Computed values

[r²SCAN] interstitial O near the interface of amorphous Al2O3 on amorphous InGa3Zn2O8, 1.2 Å into the amorphous Al2O3 from interface 2, bonded to 1 Ga + 1 O + 1 Zn at charge +2, bonded to 2 Al + 1 Zn at charge -2 (remark: one site in one model; includes a wider rearrangement of the stack; not converged with the cell's size; the same calculation in HSE06 missed its lab check): effective correlation energy U (charge -1) = -0.35 eV
[HSE06] cubic Y2O3 (Ia-3), N on O's site next to a vacancy of O, in its lowest form at each charge (remark: the supercell may bias an open shell's anisotropy; its two charges lie on unlike sites or axes; not checked against measurements): transition level above the valence band top at a hydrostatic volume change of -1.5% (0/-1) = 4.571 eV, transition level above the valence band top at a hydrostatic volume change of +1.5% (0/-1) = 4.528 eV, transition level above the valence band top at -2% biaxial strain in the (001) plane in the most favourable orientation (0/-1) = 4.554 eV, transition level above the valence band top at +2% biaxial strain in the (001) plane in the most favourable orientation (0/-1) = 4.449 eV, transition level above the valence band top at -1% strain under uniaxial stress along [110] in the most favourable orientation (0/-1) = 4.553 eV, transition level above the valence band top at +1% strain under uniaxial stress along [110] in the most favourable orientation (0/-1) = 4.538 eV
[PBE0-D3(BJ)] gas-phase reaction Zr(NHMe)(OMe)3 → Zr(OMe)3 + NHMe (remark: not checked against measurements): bond dissociation enthalpy at 298 K = 360.7 kJ/mol, reaction entropy at 298 K and 1 bar = 176 J/(mol K)
[r²SCAN] amorphous Ga2O3, Ga atom (neighbours O at 1.85, 1.86, 1.89, 1.95 and 2.31 Å; nearest metal Ga at 2.96 Å; 2.68 Å from the defect) at interstitial H (charge 0; as unbonded H; nearest metals Ga at 2.4 Å, Ga at 2.4 Å, Ga at 2.5 Å, Ga at 2.7 Å and Ga at 3.0 Å) (remark: a learned potential made the glass; this form is never the stable one in HSE06): net s spin on the atom (in its PAW sphere) = -0.001 electrons, net p spin on the atom (in its PAW sphere) = -0.002 electrons, net d spin on the atom (in its PAW sphere) = 0.000 electrons
[HSE06 on r2SCAN+rVV10 geometries] tetragonal polymorph of HfO2 (P42/nmc) with titanium replacing 18.8% of the host cations, stress-free, one quasi-random Hf26Ti6O64 cell (remark: not checked against measurements; the tetragonal cell is distorted, and is tetragonal only on average): highest filled level relative to the polar Pca21 phase's (aligned at the anions) = -0.11 eV, lowest empty level relative to the polar Pca21 phase's (aligned at the anions) = 0.26 eV
[LAK on r2SCAN geometries] amorphous In-Ga-Zn oxide (In:Ga:Zn = 10:1:1), O atom (bonded to 4 In; 3.30 Å from the defect) at an O vacancy (charge +2; the missing O was bonded to 4 In; nearest metals In at 2.2 Å, In at 2.5 Å, In at 2.6 Å, In at 2.6 Å and In at 3.7 Å) (remark: such values missed their lab check; a learned potential made the glass): quadrupole coupling C_Q of ¹⁷O = -2.81 MHz
[PBEsol on r2SCAN+rVV10 geometries] proton bound to O at the 180° domain wall on (11-20) in R3c LiNbO3, the Y wall, charge +1, defect at (0.625, 0.875, 0.25) of the non-polar parent's rhombohedral cell, one defect per 82 Å² of wall (remark: not checked against measurements; uncorrected for its images' field, which can attract the wall): barrier for the wall to step through the defect (easier direction) = 0.190 eV, barrier for the wall to step through the defect (harder direction) = 0.218 eV, highest overall climb for the wall to pass the defect (easier direction) = 0.474 eV, highest overall climb for the wall to pass the defect (harder direction) = 0.491 eV
[LAK on r2SCAN geometries] InGaZnO4 in the amorphous state, Zn atom (bonded to 4 O; 3.01 Å from the defect) at an O vacancy (charge +2; the missing O was bonded to 3 In; nearest metals In at 2.1 Å, In at 2.2 Å, In at 2.2 Å, Zn at 3.0 Å and In at 3.2 Å) (remark: such values missed their lab check; a learned potential made the glass): quadrupole coupling C_Q of ⁶⁷Zn = 25.3 MHz
[r2SCAN+rVV10] amorphous SiO2 film surface with an areal OH density of 4.1/nm², reaction [C2H3O2]* + Ru(chd)(CO)3 → [C2H3O2]Ru(chd)(CO)2* + CO (Ru(chd)(CO)3 = tricarbonyl(1,3-cyclohexadiene)ruthenium) at a full inhibitor layer of acetic acid (bound by AcOH + OH* → C2H3O2* + H2O; 3.4 per nm²), 1.45 nm² cell (remark: not checked against measurements; one patch of a glass that a learned potential made; the slab has a lower form): reaction energy (from the separated reactants to the adsorbed products) = 0.58 eV, reaction energy (from the separated reactants to the separated products) = 0.91 eV
[CCSD(T)//ωB97X-D3(BJ)] gaseous AlH, name: aluminium monohydride (remark: not checked against measurements; more diffuse functions might bind the anion more): adiabatic electron affinity = 0.21 eV, anion vertical detachment energy = 0.20 eV
[RPBE//rev-vdW-DF2] SiF adsorbed on the Mo(321) surface (remark: the same calculation in rev-vdW-DF2 missed its lab check): formation energy (against HF(g), SiH4(g) and H2(g)) = -2.54 eV
[PBEsol] Pd2Si (P-62m), oxygen atoms inserted at random interstitial positions, 3.2 per 100 lattice sites (remark: part may come from the host's own distortion; many defects may have changed form on relaxing; a cell changed shape, which a film might not allow): root-mean-square displacement of the atoms from their lattice sites = 0.22 Å, largest principal strain against the perfect crystal at equal volume (in any cell, uncertain by up to 2 points) = 3.0 %, mean number of Si neighbors of an interstitial = 2, mean number of Pd neighbors of an interstitial = 0.1